Within r2SCAN+D3(BJ), gamma-GaSe in R3m (+2.4% uniaxial strain along [1-100]) is found to have an energy relative to the unstrained cell of 4.090 meV/atom and a uniaxial stress, positive in tension of 2.232 GPa.
Within MEAM (force field), Co$_8$Ti in I4/mmm, tetragonal (-2.4% uniaxial deformation along [001]) is found to have an energy relative to the unstrained cell of 2.827 meV/atom and a uniaxial stress, positive in tension of -3.295 GPa.
rammelsbergite (NiAs$_2$) in Pnnm, orthorhombic (+2.25% (001) biaxial strain, out-of-plane dimension fixed) was studied in PET-OMat-S (machine-learned potential), where its energy relative to the unstrained cell equals 13.97 meV/atom and its mean in-plane stress, positive in tension equals 5.539 GPa.
PtO$_2$ in Pa$\bar{3}$, cubic (under biaxial strain of -1.2% in the (111) plane) was studied in MACE-MPA-0 (machine-learned potential), where its energy relative to the unstrained cell equals 3.740 meV/atom and its mean in-plane stress, positive in tension equals -4.894 GPa.